A Zn atom (bonded to 4 O at 1.96 to 2.05 Å) in amorphous indium-zinc oxide (1:5 In:Zn) (defect-free, quenched sample 5) was studied in HSE06 on r2SCAN geometries (remark: such values missed their lab check; a learned potential made the glass), where its quadrupole coupling C_Q of ⁶⁷Zn equals -19.9 MHz.
CHCHCCHCHCHC adsorbed on Rh(100) was studied in rev-vdW-DF2, where its net Bader charge on the adsorbate equals -0.80 e, its work function change on adsorption (one adsorbate per 1.16 nm²) equals -0.78 eV and its highest harmonic wavenumber of the adsorbate equals 3062 cm-1.
An H atom (neighbours Ga at 1.59 Å (which has 3 O), In at 2.16 Å (5 O); nearest O at 2.31 and 2.36 Å) at an O vacancy with one H 2.7 Å away (charge 0; as H on metal; the missing O was bonded to 2 In and 2 Ga; the metals nearest to the vacant site are In at 1.9 Å, Ga at 2.1 Å, In at 2.2 Å, Ga at 2.5 Å and Ga at 3.6 Å) in amorphous In-Ga oxide (In:Ga = 2:1) was studied in HSE06 on r2SCAN geometries (remark: not checked against measurements; a learned potential made the glass; this form is never the stable one in HSE06), where its isotropic ¹H hyperfine coupling equals 75.1 MHz, its principal ¹H hyperfine value (smallest in size) equals 71.8 MHz, its principal ¹H hyperfine value (middle in size) equals 72.8 MHz and its principal ¹H hyperfine value (largest in size) equals 80.7 MHz.
Within RPBE on r2SCAN geometries, Au on Ta's site in amorphous Ta39Al14N47 (mean over sites) (remark: not checked against measurements; a learned potential made the glass; some hops differ from the host atom's; some hops don't start from their lowest state; sites were chosen for an easy hop of the host's atom) is found to have a binding energy to a neighbouring Ta vacancy (positive if they attract) of -0.27 eV and an activation energy of the vacancy hop relative to Ta's own (barrier difference less binding) of -0.66 eV.
A defect pair of Y incorporated on the Zr sublattice and W incorporated on the Hf sublattice in ordered Hf0.5Zr0.5O2 (No. 7) (polar orthorhombic phase, Hf and Zr in alternate (001) planes, charge -1, spin 1, about C1 symmetry, nucleus: Hf with 7 O at 2.05 to 2.24 Å, 3.52 Å from the atom with the most spin) was studied in HSE, where its net spin on the atom (in its Voronoi cell) equals 0.003 electrons and its net d spin on the atom (in its PAW sphere) equals 0.002 electrons.
P on Al's site in wurtzite AlN (P63mc) (net spin 1 μB at charge +1 and 0 μB at charge 0, in a metastable form at charge +1) was studied in DD-r2SCAN (remark: one charge is never the lowest (negative U)), where its mass-weighted displacement ΔQ between the charge states (+1/0) equals 2.58 amu^½ Å and its largest displacement of an atom between the charge states (+1/0) equals 0.52 Å.
The band of the O-H stretch of hydrogen-bonded OH bonded to three Al (the highest in wavenumber of 3 such; one mode per cell) at the reacting site after the step O-H* + SiMe3(NMe2) → O-SiMe3* + HNMe2 on hydroxylated α-Al2O3(1-102) with terminal and bridging OH densities of 4.1 and 4.1 nm⁻² (1.2 nm² cell) was studied in r2SCAN+rVV10 (remark: not checked against measurements; the product may have lower forms), where its infrared intensity (per cell, field normal to the surface) equals 230 km/mol.
Al on La's site next to a vacancy of O in hexagonal La2O3 (P-3m1) (charge -1, spin 1/2, on the O site with 4 La at a mean 2.39 Å, about Cs symmetry, nucleus: Al with 3 O at 1.84 to 1.86 Å, part of the defect, 3.93 Å from the atom with the most spin) was studied in r2SCAN on HSE06 geometries (remark: the isotropic part lacks core polarization), where its isotropic ²⁷Al hyperfine coupling a equals 0.07 MHz and its axial ²⁷Al hyperfine coupling b (A∥ = a + 2b) equals 0.63 MHz.